Computed values

Within PBEsol, InN₂Sc [R3̄m] is found to have a lowest optical phonon at the zone centre (negative if imaginary) of 102.9 cm⁻¹ and a mean electronic relative permittivity of 9.857.
rhombohedral BaO₃Ti ((101̄0) biaxial strain, ε_∥ = +1.6%, ε_⊥ = 0) was studied in CHGNet 0.3.0+D3(BJ) (machine-learned potential), where its lowest optical phonon at the zone centre (negative if imaginary) equals 119.5 cm⁻¹.
Within PET-MAD-S 1.6+D3(BJ) (machine-learned potential), WZ InP is found to have a lowest optical phonon at the zone centre (negative if imaginary) of 53.03 cm⁻¹.
BaCuGaP₂ [I4̄m2] was studied in SevenNet-0 (machine-learned potential), where its lowest optical phonon at the zone centre (negative if imaginary) equals 42.44 cm⁻¹.
Within PBEsol, BiNaS₂ [R3̄m] (biaxially strained by -1.6% in the (0001) plane) is found to have a lowest optical phonon at the zone centre (negative if imaginary) of 97.45 cm⁻¹, a mean electronic relative permittivity of 8.574 and a long-wavelength refractive index (mean over directions) of 2.928.
Within PBEsol, TaTiW₂ [P4/mmm] is found to have a lowest optical phonon at the zone centre (negative if imaginary) of 115.8 cm⁻¹.
Within PBEsol, F₄Li₂Mn [Cmmm] is found to have a lowest optical phonon at the zone centre (negative if imaginary) of 90.32 cm⁻¹.
HfO₆Pb₂Ti [P4mm] was studied in SevenNet-0 (machine-learned potential), where its lowest optical phonon at the zone centre (negative if imaginary) equals 35.83 cm⁻¹.
Ge3Si [R3m] (-2.25% biaxial strain in the (0001) plane) was studied in PBEsol, where its lowest optical phonon at the zone centre (negative if imaginary) equals 66.07 cm⁻¹.
CdLi₄PbRh₂ [R3m] was studied in MACE-MPA-0 (machine-learned potential), where its lowest optical phonon at the zone centre (negative if imaginary) equals 47.98 cm⁻¹.
Within BLYP, hexagonal B₂V ((0001) biaxial strain, ε_∥ = -3%, ε_⊥ = 0) is found to have a lowest optical phonon at the zone centre (negative if imaginary) of 457.0 cm⁻¹.
MnFeNi2 [I-4m2] was studied in MEAM (force field), where its lowest optical phonon at the zone centre (negative if imaginary) equals 183.5 cm⁻¹.
AsGa₂P [P3m1] was studied in PBEsol, where its lowest optical phonon at the zone centre (negative if imaginary) equals 65.05 cm⁻¹.
BN [Fmm2] ((010) biaxial strain, ε_∥ = -3.6%, ε_⊥ = 0) was studied in rev-vdW-DF2, where its lowest optical phonon at the zone centre (negative if imaginary) equals 715.0 cm⁻¹.
Within PBE+D4, B1 BrCs (biaxially strained by -1.5% in the (001) plane) is found to have a lowest optical phonon at the zone centre (negative if imaginary) of 67.08 cm⁻¹.
In₆N₅P [P31m] was studied in PBEsol, where its lowest optical phonon at the zone centre (negative if imaginary) equals 74.39 cm⁻¹.
Within Stillinger-Weber (force field), Hg₃S₅SeZn₃ [P3m1] is found to have a lowest optical phonon at the zone centre (negative if imaginary) of 29.23 cm⁻¹.
Within PBE+D3(BJ), alpha-OSn (biaxially strained by +1.2% in the (001) plane) is found to have a lowest optical phonon at the zone centre (negative if imaginary) of 108.8 cm⁻¹.
Within PET-MAD-S 1.6 (machine-learned potential), CdSeTeZn [R3m] (under uniaxial strain of +1.5% in the [11̄00] direction) is found to have a lowest optical phonon at the zone centre (negative if imaginary) of 38.72 cm⁻¹.
Within PBE, L10 FePt [P4/mmm] (biaxially strained by +1.6% in the (001) plane) is found to have a lowest optical phonon at the zone centre (negative if imaginary) of 155.5 cm⁻¹.
S₂ScTl [P6₃/mmc] was studied in PBEsol, where its lowest optical phonon at the zone centre (negative if imaginary) equals 35.07 cm⁻¹, its mean electronic relative permittivity equals 9.388 and its long-wavelength refractive index (mean over directions) equals 3.064.
Within PET-OMat-S (machine-learned potential), GaInNSb [Pmm2] is found to have a lowest optical phonon at the zone centre (negative if imaginary) of 58.45 cm⁻¹.
A two-dimensional crystal of SSeW was studied in SCAN, where its lowest optical phonon at the zone centre (negative if imaginary) equals 205.7 cm⁻¹.
Within MACE-MPA-0 (machine-learned potential), rock-salt InN [Fm-3m] (-1.6% uniaxial strain along [001]) is found to have a lowest optical phonon at the zone centre (negative if imaginary) of 185.2 cm⁻¹.